Computed values

nitrogen vacancy near the interface of (1-100)-oriented GaN with SiO2, 0.6 Å into GaN from interface 2, local environment 3 Ga + 1 Si by TASK (remark: one site in one model; the defect moves or rebonds away from this site; the same calculation in HSE06 missed its lab check) → ε(+1/-1) − E_VBM, GaN 2.52 eV
a Ga vacancy near the interface of Al2O3 on GaN(0001), 3.4 Å into the GaN from interface 1, the Ga face, (0001), of GaN against Al2O3, at a site bonded to 4 N by DFT-r2SCAN (remark: one site in one model; the defect moves or rebonds away from this site; includes a wider rearrangement of the stack; not converged with the cell's size; the same calculation in HSE06 missed its lab check) → ε(+3/+2) − E_VBM, GaN 0.88 eV, ε(+2/-3) − E_VBM, GaN 1.28 eV
interstitial H near the Si3N4/GaN interfaces on both polar faces, interface 2: Si3N4 on N-face GaN(000-1), distance into amorphous Si3N4: 0.9 Å, coordination at charge +1: 1 N, at charge -1: 1 Si by DFT-r2SCAN (remark: one site in one model; one charge is only metastable; the same calculation in HSE06 missed its lab check) → ε(+1/0) − E_VBM, GaN 4.20 eV, ε(+1/-1) − E_VBM, GaN 2.49 eV
near-interface H interstitial at coherently strained Al0.25Ga0.75N on GaN(0001), 5.0 Å into the Al0.25Ga0.75N from interface 1, the Ga face, (0001), of GaN against Al0.25Ga0.75N, bonded to 1 Ga + 1 N at charge +1, bonded to 1 Al + 2 Ga at charge -1 by DFT-r2SCAN (remark: one site in one model; the same calculation in HSE06 missed its lab check) → ε(+1/-1) − E_VBM, GaN 2.22 eV